Simulation summary

Task: estimate the r²SCAN result for Cu (Fm-3m).
Answer: computed bandgap energy 0.0 eV
Experimentally, it has a band gap of 0 eV (a metal, no gap).

Q: What does HSE give for SrFeCr2O8 (P-3m1) (+2% uniaxial strain along [11-20])?
A: The electronic density of states near the Fermi level (within about 0.4 eV) is 0.148 states/eV per atom, the spin polarization around the Fermi energy is -100 % and the highest spin moment of any atom is 4.046 μB.

Q: What does B3PW91 give for Cs4CuAgAs2 (#12)?
A: The computed minimum direct band gap is 2.106 eV.

Q: What does r²SCAN give for Cr2TaWN4 (P3m1) (remark: doubtful: the average over energy may be far from the value at the Fermi level itself, and can even change the other way)?
A: The electronic density of states near the Fermi level (within about 0.2 eV) is 0.390 states/eV per atom.

Task: estimate the r²SCAN result for InCrGaF6 (#5).
Answer: atomic volume 17 Å³ per atom

Task: estimate the HSE result for IrNi3Au6Al2 (#156) (remark: doubtful: it includes the strain energy of another functional's geometry).
Answer: formation enthalpy 0.0 eV/atom

Task: estimate the HISS result for Ag6CdGa (#123) (keeping the Ag6ZnGa lattice).
Answer: computed bandgap energy 0.0 eV

Task: estimate the r²SCAN result for Pb3S2Te (#12) (C2/m ordering) (remark: doubtful).
Answer: effective mass of electrons 0.17 mₑ

Task: estimate the GGA-PBEsol result for ReRh5Ni2 (I4/mmm) (at 4 GPa).
Answer: unit-cell edge length a 3.769 Å, c 14.34 Å, crystallographic density D_x 13.34 g/cm³, mean NN distance 2.567 Å, shortest bond length from Re to its first coordination sphere 2.632 Å and longest Re bond length in the first coordination shell 2.665 Å

Task: estimate the evGW@r2SCAN result for MgBe4SSe4 (#160) (under biaxial strain of +3% in the (10-10) plane).
Answer: computed bandgap energy 3.4 eV

Q: What does HSE give for V5Al2C3 (#166) ([1-100], [11-20] shear strain component = +4.5%)?
A: The electronic density of states near the Fermi level (within about 0.2 eV) is 0.364 states/eV per atom, the strain energy E_s is 10.77 meV per atom and the shearing stress is 6.832 GPa.

Q: What does HSE give for CuSiPS (#160)?
A: The threshold energy for strong absorption (10 per micrometer) is 2.974 eV, the reflectance (589 nm) is 26.68 %, the refractive index at 589 nm is 3.131, the extinction coefficient at 589 nm is 0.132, the refractive index at 193 nm is 2.094 and the extinction coefficient at 193 nm is 2.101.

Task: estimate the rVV10 result for C6H6AlIO2 (#2).
Answer: Hill shear modulus 7.17 GPa, E_VRH 18.11 GPa and Poisson's ratio from the Hill-averaged bulk and shear moduli 0.263

Q: What does SevenNet-l3i5 (machine-learned potential) give for NaRhCl6 (R-3)?
A: The Hill shear modulus is 3.61 GPa, the E_VRH is 9.69 GPa, the elastic constant C11 is 14.75 GPa, the elastic constant C12 is 5.48 GPa, the elastic constant C13 is 8.51 GPa and the elastic constant C33 is 19.48 GPa.

Q: What does GGA-PBEsol give for In7Te10 (R32) (at 3 GPa)?
A: The m_h* (harmonic average over directions) is 1.101 mₑ.

Task: estimate the HSE result for CaRuO4 (I41/amd).
Answer: total magnetic moment per atom 0.0 Bohr magnetons per atom

Q: What does PBEsol+DMFT give for Ag5NiSn2 (R3m) (on the lattice of Cu5NiSn2)?
A: The computed bandgap energy is 0.0 eV.

Q: What does MACE-MPA-0 (machine-learned potential) give for SnIr3O8 (Immm)?
A: The atomic volume is 12 Å³ per atom.

Q: What does DD-RSH-CAM give for Co2BiAsS2 (P21)?
A: The computed minimum direct band gap is 1.643 eV.

Q: What does HSE06+D3(BJ) give for C7H6N4Se (#2)?
A: The computed bandgap energy is 2.6 eV.

Task: estimate the GGA-PBEsol result for K2Sb2SSe3 (#1) (6 GPa).
Answer: effective mass of electrons 0.30 mₑ

Q: What does HSE12s give for PbCaZnS3 (#63)?
A: The computed bandgap energy is 2.9 eV.

Q: What does PET-OMat-S (machine-learned potential) give for Y2ZnAl (#123)?
A: The bulk modulus B_0 is 60 GPa.

Q: What does HSE give for AuSi4Sb2 (#12) (under biaxial strain of -2% in the (001) plane)?
A: The computed bandgap energy is 0.0 eV.

Q: What does r²SCAN give for CuAl2-type Cr2B (under biaxial strain of +1% in the (001) plane)?
A: The electronic density of states near the Fermi level (within about 0.2 eV) is 0.778 states/eV per atom, the strain energy E_s is 3.265 meV per atom and the mean in-plane stress (negative in compression) is 5.538 GPa.

Task: estimate the PET-OMat-S (machine-learned potential) result for Hf2MnCo3 (#194) (remark: not the ground state).
Answer: bulk modulus B_0 160 GPa

Q: What does GGA-PBEsol give for AuNi2In2 (#107)?
A: The electronic density of states near the Fermi level (within about 0.2 eV) is 0.864 states/eV per atom.

Task: estimate the r2SCAN+SOC result for Cd2LaPt (Cmcm) (remark: doubtful: it includes the strain energy of another functional's geometry).
Answer: formation enthalpy -0.7 eV/atom

Q: What does HISS give for CsMnBr3 (#194) (under biaxial strain of +2% in the (0001) plane) (remark: not the ground state)?
A: The effective mass of electrons is 1.01 mₑ.

Task: estimate the GGA-PBEsol result for Ge4SiC (#156) (5 GPa).
Answer: electronic density of states near the Fermi level (within about 0.2 eV) 0.186 states/eV per atom

Task: estimate the PET-OMat-S (machine-learned potential) result for Ni2PdCuIn2 (#187).
Answer: formation enthalpy -0.1 eV/atom

Task: estimate the GGA-PBEsol result for SmMgPO (#166).
Answer: formation enthalpy -1.8 eV/atom